Computed values

| Crystal | Symmetry | Case | Theory | Mean distance from O to 2 Si neighbours (for the defect's O, 64-site cell, one k-point) [Å] |
|---|---|---|---|---|
| diamond cubic Si | Fd-3m | Au on Si's site next to interstitial O, charge +1, Cs symmetry | PBEsol at r2SCAN's lattice | 1.643 |